Simulation summary

Formula, Case, Method, Remark, "Binding energy (positive if bound) relative to 2 separate atoms of interstitial H 4.3 Å into the amorphous SiO2, Fermi level at mid-gap of amorphous Al2O3 [eV]", "E_b (positive = bound) vs. 2 isolated interstitial H atoms 4.3 Å into a-SiO2, E_F at the CBM of a-Al2O3 [eV]"
"near-interfacial V_O defect containing 2 added H atoms, a-Al2O3 on a-SiO2", "z = 0.5 Å into amorphous SiO2, with z = 0 at interface 1", r2SCAN, one site in one model; not checked against measurements, 1.40, 1.32